SnS-type SnTe monolayer, at -4% biaxial strain, in a form that is relaxed from a start with the two planes slid opposite ways, and the metals close together between the chalcogens, on the polar form's lattice by LDA (remark: not checked against measurements; it has no polar well) => energy relative to the polar form 107.78 meV per 4-atom cell